SnF4 (001), reaction SnBr2* + 2 F* → Sn vacancy + SnF2Br2(g) at a top Sn atom (originally bonded to 6 F), 1.65 nm² cell by RPBE//r2SCAN+rVV10 (remark: not checked against measurements; a state may be metastable) -> E_des(etch product) 0.07 eV